Computed values

We ran LAK on r²SCAN geometries on an In atom (bonded to 4 O; 3.61 Å from the defect) at an O vacancy with one H 2.1 Å away (charge -1; as H on metal; the missing O was bonded to 3 In and 1 Zn; the metals nearest to the vacant site are Zn at 1.7 Å, In at 1.7 Å, In at 2.1 Å, In at 2.6 Å and Zn at 3.6 Å) in amorphous In-Ga-Zn-O (In:Ga:Zn = 2:1:2) (remark: such values missed their lab check, which had only other elements; a learned potential made the glass; it may ionize in a larger cell; metals trap two of the electrons, and in HSE06 such forms are almost never as stable as charge +1) and found that its C_Q(¹¹⁵In) is -276 MHz.
We ran HSE06 on r²SCAN geometries on an In atom (bonded to 5 O and 1 H; to 5 O without the defect; 1.95 Å from the defect) at interstitial H (charge -1; as H on metal; nearest metals Ga at 1.9 Å, In at 1.9 Å, Ga at 3.0 Å, Ga at 3.2 Å and Ga at 3.3 Å) in amorphous In-Ga-Zn-O (In:Ga:Zn = 2:3:1) (remark: such values missed their lab check, which had only other elements; a learned potential made the glass; usually not the lowest form at this charge) and found that its C_Q(¹¹⁵In) is 222 MHz.
We ran HSE06 on r²SCAN geometries on an In atom (bonded to 5 O and 1 H; to 5 O without the defect; 1.89 Å from the defect) at interstitial H (charge -1; as H on metal; nearest metals In at 1.9 Å, Ga at 1.9 Å, Zn at 2.0 Å, Ga at 3.1 Å and Ga at 3.3 Å) in amorphous In-Ga-Zn-O (In:Ga:Zn = 1:3:2) (remark: such values missed their lab check, which had only other elements; a learned potential made the glass; usually not the lowest form at this charge) and found that its C_Q(¹¹⁵In) is 163 MHz.
We ran DFT (r2SCAN) on an In atom (bonded to 6 O; 2.78 Å from the defect) at interstitial H (charge +1; as a hydroxyl; nearest metals In at 2.6 Å, In at 2.6 Å, In at 2.6 Å, In at 2.7 Å and In at 2.8 Å) in amorphous form of In2O3 (remark: such values missed their lab check, which had only other elements; a learned potential made the glass) and found that its C_Q(¹¹⁵In) is -242 MHz and its η (EFG) is 0.55.
When an In atom (bonded to 6 O at 2.05 to 2.49 Å) in non-crystalline In-Ga oxide of metal composition In:Ga = 1:1 (defect-free, quenched sample 5) is calculated with DFT (r2SCAN) (remark: such values missed their lab check, which had only other elements; a learned potential made the glass; the sign means little, as η is near 1), the C_Q(¹¹⁵In) is 137 MHz and the η (EFG) is 0.96.
When an In atom (with a share of the trapped electrons; neighbours O at 2.12, 2.14, 2.17 and 2.19 Å; nearest metal In at 3.05 Å; 2.12 Å from the defect) at an O vacancy (charge 0; the missing O was bonded to 2 In and 1 Zn; nearest metals In at 1.2 Å, In at 2.1 Å, Zn at 2.2 Å, Zn at 3.1 Å and In at 3.4 Å) in amorphous In-Zn oxide (In:Zn = 5:1) is calculated with LAK on r²SCAN geometries (remark: such values missed their lab check, which had only other elements; a learned potential made the glass), the C_Q(¹¹⁵In) is -176 MHz and the η (EFG) is 0.59.
We ran LAK on r²SCAN geometries on an In atom (bonded to 6 O; 3.45 Å from the defect) at an O vacancy (charge 0; the missing O was bonded to 3 In; nearest metals In at 1.6 Å, In at 1.9 Å, In at 2.3 Å, In at 3.3 Å and In at 3.5 Å) in non-crystalline In-Ga oxide of metal composition In:Ga = 2:1 (remark: such values missed their lab check, which had only other elements; a learned potential made the glass) and found that its C_Q(¹¹⁵In) is 197 MHz.
We ran LAK on r²SCAN geometries on an In atom (bonded to 5 O; 3.44 Å from the defect) at an O vacancy holding two H (charge +2; as one H on metal and a hydroxyl; the missing O was bonded to 4 Zn; nearest metals Zn at 1.9 Å, Zn at 1.9 Å, Zn at 2.0 Å, Zn at 2.0 Å and Ga at 3.6 Å) in amorphous In-Ga-Zn-O (In:Ga:Zn = 5:1:6) (remark: such values missed their lab check, which had only other elements; a learned potential made the glass; the sign means little, as η is near 1) and found that its C_Q(¹¹⁵In) is -131 MHz.